{"compound": "4H-carborundum", "system": "pair made of a silicon vacancy defect and a titanium atom occupying a silicon lattice site, 4H polytype, charge -2, spin 1, on the hexagonal site of Si and the quasi-cubic site of Si, about Cs symmetry, nucleus: C with 3 Si at 1.84 Å, 3.33 Å from the atom with the most spin", "method": "PBEsol on HSE06 geometries", "isotropic HFCC for ¹³C [MHz]": 45.5, "anisotropic ¹³C HFC A_aniso (A∥ = A_iso + 2A_aniso) [MHz]": 20.7, "Voronoi atomic spin population ρ [electrons]": 0.481}
{"compound": "one Xe atom on free-standing graphene with a six-atom hole (one ring) whose 6 rim atoms each carry one H", "method": "RPBE-D3(0) on r²SCAN+rVV10 geometries", "remark": "r2SCAN+rVV10 missed its lab check on the few such cases measured", "physisorption energy (negative if bound) [eV]": -0.182}
{"compound": "N dangling bond (backed by three Ga) near the interface of SiO₂ on the polar faces of GaN", "system": "1.0 Å into the GaN from interface 2, the N face, (000-1), of GaN against SiO2, total charge 0, reaction: N• + H2 → N-H + H", "method": "r2SCAN", "remark": "one path at one site in one model; the products have a lower arrangement; not checked against measurements", "FS energy referenced to the separated reactants, neutral dangling bond and gas-phase H₂ [eV]": 0.18}
{"compound": "[TeO₂(OH)₂]²⁻ in aqueous solution", "system": "disphenoidal, singlet", "method": "ωB97M-V/SMD//B3LYP-D4 with no outer waters", "Te–O(oxo) WBI": 0.95, "minimum tellurium–hydroxide Wiberg bond index": 0.41, "largest Te–O(hydroxo) Wiberg bond index": 0.42}
{"compound": "(101)-oriented α-cristobalite SiO₂ with a single-silanol surface concentration of 4.9 × 10¹⁴ cm⁻²", "system": "O atom (in C3H9O3Si; bonded to 2 O) of the adsorbed product of the step O-SiMe3* + O3 → O-SiMe2(CH2-OOOH)* (earlier: SiMe3(NMe2) binds at O-H and loses NMe2 as HNMe2), coverage 0.61 × 10¹⁴ cm⁻²", "method": "r²SCAN ΔSCF on r²SCAN+rVV10 geometries", "remark": "not checked against measurements; the product may have lower forms", "initial-state part of the O 1s shift (relative to O bonded to 2 O in gaseous O3) [eV]": -4.54}
{"compound": "amorphous HfO2 with 6.7 OH per nm²", "system": "reaction HCOOH → O2CH* + H* (by O-H scission), 1.19 nm² cell", "method": "r²SCAN+rVV10", "remark": "one patch of a glass that a learned potential made; the saddle may be that of another motion", "partial charge of the reacting Hf atom at the transition state from Bader analysis [e]": 2.68, "partial charge of the reacting H atom at the transition state from Bader analysis [e]": 0.66}
{"compound": "vanadium disilicide", "space_group": "P6₂22, No. 180", "system": "interstitial hydrogen, alternative low-energy interstitial position, H with 2 V and 2 Si neighbours, 1.62 Å from the nearest Si site of the perfect lattice", "method": "r2SCAN", "remark": "not checked against measurements", "ZPE-uncorrected site energy measured from the r2SCAN-preferred hydrogen site (coordination of 2 V and 2 Si) [eV]": 0.22}
{"compound": "t-HfO₂:Cd (P42/nmc) with 3.12% Cd on the cation sublattice and 1.56% charge-compensating V_O on the O sublattice", "system": "fully relaxed, single Hf₃₁CdO₆₃ SQS", "method": "LDA", "remark": "not checked against measurements", "shortest pseudocubic lattice parameter [Å]": 5.012, "pseudocubic lattice parameter bpc, with apc ≤ bpc ≤ cpc [Å]": 5.012, "longest pseudocubic lattice parameter [Å]": 5.099}